bare Ru(0001) surface relative to amorphous SiO2 with 4.1 OH nm⁻², initial uptake of (benzene)(1,3-cyclohexadiene)ruthenium after the inhibitor aniline (100 Pa; a full layer wherever it stays), 10 Pa precursor partial pressure by transition-state theory on optB88-vdW//r²SCAN+rVV10 (no better than guessing on published processes) (remark: r2SCAN+rVV10 missed its lab check on sticking probabilities; first steps on ideal surfaces, not a film's selectivity; one patch of a glass that a learned potential made; the limits are for a further step that takes 1 s or no time; the slab has a lower form; this approach missed its lab check on selectivity; uptake on Ru(0001) is rough; uptake on SiO2 may be too low) -> lower limit of the common logarithm of the Ru(0001)-to-SiO2 uptake-rate ratio at 150 °C -2.6, lower limit of the common logarithm of the Ru(0001)-to-SiO2 uptake-rate ratio at 250 °C -2.5, lower limit of the common logarithm of the Ru(0001)-to-SiO2 uptake-rate ratio at 350 °C -2.2, upper limit of log10(R_Ru(0001)/R_SiO2) for uptake at 150 °C -1.6, upper limit of log10(R_Ru(0001)/R_SiO2) for uptake at 250 °C 1.4, upper limit of log10(R_Ru(0001)/R_SiO2) for uptake at 350 °C 3.4